{"formula": "Ge", "sg": "Fd-3m", "case": "Ga on Ge's site at the 30° Shockley partial, Burgers vector 1/6⟨112⟩, line along ⟨110⟩, glide plane (111), core structure: glide set, with its core atoms paired along the line, one defect per 16.1 Å of line", "xc": "dielectric-dependent r²SCAN hybrid on r²SCAN geometries", "remark": "the same calculation in r2SCAN missed its lab check in Si; an electronic state is unsure", "binding energy to the dislocation (positive if they attract, charge -1) [eV]": 0.17}
{"formula": "Ru_Ta in a-Ta50Si20N30", "case": "averaged over the different sites", "xc": "r2SCAN", "remark": "not checked against measurements; a learned potential made the glass; sites were chosen for an easy hop of the host's atom", "binding energy to a neighbouring Ta vacancy (positive if they attract) [eV]": -0.07, "barrier to hop into a neighbouring Ta vacancy [eV]": 1.35, "activation energy of the vacancy hop relative to Ta's own (barrier difference less binding) [eV]": -0.33}
{"formula": "RuAl", "sg": "Pm-3m", "case": "Ar on Al's site", "xc": "PBEsol", "remark": "not checked against measurements", "formation energy relative to that of Ar's most stable site (extreme Ru-rich limit, where a native defect costs no energy) [eV]": 0.18, "formation energy relative to that of Ar's most stable site (extreme Al-rich limit, where a native defect costs no energy) [eV]": 2.46, "formation energy relative to that of Ar's most stable site (chemical potentials midway between their two extremes) [eV]": 1.32}
{"formula": "a-InGaZnO4 at a low density of 4.75 g/cm³", "case": "Zn atom (bonded to 4 O at 1.89 to 2.06 Å), sample 5, generated by quenching, no defect introduced", "xc": "r²SCAN with semicore states", "remark": "such values missed their lab check; a learned potential made the glass", "quadrupole coupling C_Q of ⁶⁷Zn [MHz]": 26.5}